Calculated properties

PBE run on A-La2O3 finished: calculated smallest direct gap = 3.976 eV [lab value: La2O3 (C-form, Ia-3): optical gap 5.6 eV (film, onset of strong absorption, UV absorption edge)]
PBE run on SrRu2As2 (100) in I4/mmm, No. 139, 6.2 Å film finished: density of states within about 0.2 eV of the Fermi level = 0.587 states/eV per atom
r2SCAN run on zinc-blende GaAs in F-43m, (110) surface, 6.0 Å film finished: electron affinity = 4.7 eV [lab value: electron affinity 4.07 eV (single crystal, (110) face, photoelectric threshold minus gap)]
PBEsol run on NiFe, (110) film, about 9 Å thick ({100} on the underlying cubic axes), with Cu for the outermost Fe finished: work function = 4.8 eV
PBEsol run on HfZrN2 in P4/mmm, No. 123, C substituting for N (CN) (next to 2 Hf and 4 Zr), under +1% of biaxial strain in the (001) plane, 1 in 16 finished: density of states within about 0.4 eV of the Fermi level = 0.303 states/eV per atom
PBE run on trigonal Te (0001) in P3_121, No. 152, 6.0 Å film finished: ionization potential = 5.6 eV [lab value: Te (P3121): ionisation energy 4.9 eV (photoemission threshold)]
r2SCAN run on Al4As3P in P-43m, No. 215, Pb substituting for Al (PbAl), 1 in 16 finished: substitution energy = 2.4 eV
LDA run on NbMoS4 in Cm, No. 8, isolated sheet, 1 layer finished: density of states within about 0.2 eV of the Fermi level = 0.495 states/eV per atom